Simulation summary

[HISS] Zr10CrW (space group P-1, No. 2), (001) plane strained biaxially by +1.6%, remaining dimensions unchanged: density of states within about 0.4 eV of the Fermi level = 0.916 states/eV per atom
[DFT (LDA)] Ba4Ca2SnGeTe8 (space group C2/m), +4.5% shear strain between [001] and [010] (remark: doubtful): hole mass (harmonic mean over directions) = 0.773 m_e
[RPA@r2SCAN] NiCuO6 (space group R-3, No. 148): energy of formation = 0.32 eV/atom
[DFT (r2SCAN)] GeO2 (space group Pbca, No. 61), keeping the TiO2 lattice: hole mass (harmonic mean over directions) = 2.977 m_e, median energy of the optical transitions = 9.457 eV
[DFT (r2SCAN)] SnSb3 (space group Pmm2, No. 25): density of states within about 0.2 eV of the Fermi level = 0.326 states/eV per atom, energy relative to the R-3m structure = 17.06 meV/atom
[mBEEF] Fe2Si (space group P-62m, No. 189), 3 GPa (remark: doubtful: it relaxed to a cell whose proportions differ from the given one's by over 8%): density of states within about 0.2 eV of the Fermi level = 0.415 states/eV per atom, spin polarisation near the Fermi level = -58.71 %, largest spin moment on one atom = 2.472 μB
[DD-RSH-CAM] LiSb3O4Br2 (space group Amm2, No. 38), (100) in-plane biaxial strain of +1%: computed band gap = 3.00 eV
[TM] InGa3Al3As7 (space group R3m, No. 160): computed band gap = 0.68 eV
[DFT (LDA)] InSc4N5 (space group I4/m, No. 87) (remark: doubtful: it includes the strain energy of another functional's geometry): energy of formation = -1.84 eV/atom
[mBJ] HZn2PS5 (space group P-1, No. 2): mean electron mass = 1.51 m_e
[r2SCAN-L] SnH3Br (space group Cmc21, No. 36) (remark: doubtful: it includes the strain energy of another functional's geometry): energy of formation = -0.09 eV/atom
[MACE-MPA-0 (machine-learned potential)] Ti3RuCoCu (space group I4/mmm, No. 139), I4/mmm ordering, 80% unlike pairs: energy relative to the P4mm order = 9.081 meV/atom
[DFT (r2SCAN)] Ag5Cd4 (space group I4/mmm, No. 139): density of states within about 0.2 eV of the Fermi level = 0.252 states/eV per atom
[DFT (LDA)] TiSSe, two-dimensional crystal, uniaxially strained in-plane by +4%, normal to a shortest lattice vector: work function = 5.61 eV
[vdW-DF] thortveitite-type Sc2Ge2O7 (space group C2/m, No. 12): energy of formation = -2.60 eV/atom
[DFT (PBEsol)] CsLaSi2O6 (space group P4/mmm, No. 123): computed smallest direct gap = 1.542 eV
[DFT (PBEsol)] TaMoN2 (space group Pmma, No. 51) (remark: without LO-TO splitting): top optical phonon = 659 cm-1
[DFT (r2SCAN)] Cr5Ir (space group P4/mmm, No. 123), (100) in-plane biaxial strain of -2% (remark: doubtful): net moment = 0.50 μB/atom
[DFT (PBEsol)] ZrSiGe2 (space group Pmm2, No. 25): volume = 25.3 Å³/atom
[PET-OMat-S (machine-learned potential)] Ca2Co3PdGe2P2 (space group C2, No. 5): energy of formation = -0.68 eV/atom
[HSE06+D3] rhombohedral S, (0001) in-plane biaxial strain of +0.75% (remark: doubtful): mean electron mass = 1.29 m_e
[MACE-MPA-0 (machine-learned potential)] Ti2RuNiP2 (space group I-42d, No. 122) (remark: without LO-TO splitting): top optical phonon = 332 cm-1
[PET-OMat-S (machine-learned potential)] Co2AuSn (space group P4/mmm), +2% biaxial strain in the (100) plane: energy relative to the unstrained cell = 7.931 meV/atom, mean in-plane stress, positive in tension = 4.082 GPa
[PBEsol+D3(BJ)] Ca2CdO2I2 (space group C2/m): hole mass (harmonic mean over directions) = 0.554 m_e
[GFN1-xTB (tight binding)] ZrTi3Se12 (space group Cm), -1% uniaxial strain along [100]: volume = 18.8 Å³/atom
[optB88-vdW] tetragonal double perovskite Cs2AgAuCl6, +1.6% uniaxial deformation along [001]: mean electron mass = 0.31 m_e
[hybrid DFT (HSE06)] TaPd (space group P4/nmm, No. 129), (001) in-plane biaxial strain of +1.5%: computed band gap = 0.00 eV
[HLE17] L12 TiRh3, +3.6% shear, axes [110] and [001]: density of states within about 0.2 eV of the Fermi level = 0.997 states/eV per atom, mean Fermi velocity = 3.821 10⁵ m/s
[r2SCAN+D3(BJ)] C22H12S2 (space group P21), +3% shear strain between [010] and [100] (remark: doubtful: the cells may differ in a second way, such as a distortion that only some of them made, so their differences needn't come from the stated change): hole mass (harmonic mean over directions) = 1.585 m_e
[DFT (r2SCAN)] Y2CuZn4Ga3 (space group P-4m2, No. 115), (100) in-plane biaxial strain of -1%: energy relative to the unstrained cell = 2.153 meV/atom, mean in-plane stress, positive in tension = -1.946 GPa
[DFT (r2SCAN)] CuSn2As3 (space group Cc, No. 9), +4.5% shear, axes [100] and [010]: energy relative to the unstrained cell = 5.668 meV/atom, shear stress = 1.573 GPa
[r2SCAN+rVV10] SnAt2 (space group R-3m, No. 166), keeping the PbAt2 lattice: computed smallest direct gap = 1.354 eV